DFT results

At the rMS-RPBEl level, tetragonal Fe2Ti3Zn (P4/mmm) shows a formation energy of -0.34 eV per atom.